Computed values

r2SCAN meta-GGA gives Ru substituting for Ir (site 2 of 3) in Sc3Ir2Ni in P-3m1 (1 in 12) a substitution energy of 0.72 eV. r2SCAN meta-GGA gives Ge4Si in I41/amd a formation energy of 0.01 eV per atom.